dimorphite (As4S3), under biaxial strain of +1% in the (001) plane, other dimensions fixed
functional: r²SCAN+D3(BJ)
directional harmonic mean hole mass ⟨1/mh*⟩⁻¹: 2.102 m_0

C4H7I2NSe2 (space group Cc)
functional: PBEsol
remark: doubtful
directional harmonic mean hole mass ⟨1/mh*⟩⁻¹: 4.042 m_0

In2GaAl2As5 (space group I-4m2)
functional: optB88-vdW
remark: doubtful: the gap is so narrow that the bands may be inverted
directional harmonic mean hole mass ⟨1/mh*⟩⁻¹: 0.058 m_0

CN (space group Pnnm)
functional: rSCAN
directional harmonic mean hole mass ⟨1/mh*⟩⁻¹: 0.592 m_0

La2AgAuO4 (space group P-1), uniaxial strain ∥ [010]: +1%
functional: PBEsol
remark: doubtful
directional harmonic mean hole mass ⟨1/mh*⟩⁻¹: 0.747 m_0

K3NaAg2SbBi (space group Imm2)
functional: r2SCAN
directional harmonic mean hole mass ⟨1/mh*⟩⁻¹: 1.148 m_0
relative energy vs. the Pm ordering with 48% heteroatomic pairs: 0.147 meV/atom

bromoform (CHBr3) (space group P63), 2 GPa
functional: LDA
remark: doubtful
directional harmonic mean hole mass ⟨1/mh*⟩⁻¹: 1.714 m_0

Y6IrO12 (space group R-3)
functional: r2SCAN
directional harmonic mean hole mass ⟨1/mh*⟩⁻¹: 2.912 m_0
largest on-site spin moment: 1.671 Bohr magnetons

C2H2BClF3N (space group P-1), 1 GPa
functional: r²SCAN+D3(BJ)-ATM
remark: doubtful
directional harmonic mean hole mass ⟨1/mh*⟩⁻¹: 4.392 m_0

Sr3WO6 (space group Fm-3m), at 3 GPa
functional: r2SCAN
remark: doubtful
directional harmonic mean hole mass ⟨1/mh*⟩⁻¹: 1.732 m_0

YZnPS (space group R-3m)
functional: r²SCAN+D3(BJ)
directional harmonic mean hole mass ⟨1/mh*⟩⁻¹: 0.404 m_0

Ba3As2O8 (space group R-3m), in the Ba3Nb2O8 lattice
functional: PBEsol
directional harmonic mean hole mass ⟨1/mh*⟩⁻¹: 2.344 m_0

GeIn2S4 (space group C2/m)
functional: vdW-DF-cx
directional harmonic mean hole mass ⟨1/mh*⟩⁻¹: 0.362 m_0

ZnMn2TiO6 (space group R3), under biaxial strain of +1.5% in the (0001) plane, other dimensions fixed
functional: r2SCAN
remark: doubtful
directional harmonic mean hole mass ⟨1/mh*⟩⁻¹: 3.684 m_0

CaBiSe2F (space group P4/nmm)
functional: MS2
directional harmonic mean hole mass ⟨1/mh*⟩⁻¹: 0.137 m_0
median energy of optical excitations: 1.862 eV

BrI (space group Cmcm), biaxial ε∥ = -1%, (001) plane
functional: LDA
remark: doubtful
directional harmonic mean hole mass ⟨1/mh*⟩⁻¹: 1.625 m_0

Sb4Se2S3 (space group C2/c)
functional: r²SCAN-L
directional harmonic mean hole mass ⟨1/mh*⟩⁻¹: 0.264 m_0
median energy of optical excitations: 3.316 eV

MgZn3Se4 (space group P-43m), on the lattice of MgZn3Po4
functional: TASK
directional harmonic mean hole mass ⟨1/mh*⟩⁻¹: 0.446 m_0

CdSbO2Cl (space group C2/m)
functional: r2SCAN
remark: doubtful
directional harmonic mean hole mass ⟨1/mh*⟩⁻¹: 1.833 m_0

MgZn3STe3 (space group Amm2), uniaxial strain ∥ [100]: -2%
functional: BLYP
directional harmonic mean hole mass ⟨1/mh*⟩⁻¹: 0.233 m_0

Cd2ZnS2Se (space group P3m1), 6 GPa
functional: PBEsol
directional harmonic mean hole mass ⟨1/mh*⟩⁻¹: 0.275 m_0

CaZrSeO6 (space group P312)
functional: PBEsol
remark: doubtful
directional harmonic mean hole mass ⟨1/mh*⟩⁻¹: 5.950 m_0

ZrSnS2Se2 (space group P3m1), biaxial ε∥ = +1.2%, (0001) plane
functional: r²SCAN+D3(BJ)
directional harmonic mean hole mass ⟨1/mh*⟩⁻¹: 0.723 m_0
strain energy: 3.131 meV/atom
mean in-plane stress (negative in compression): 1.732 GPa

Xe (space group Fm-3m), 8 GPa
functional: PBEsol+D3
directional harmonic mean hole mass ⟨1/mh*⟩⁻¹: 0.608 m_0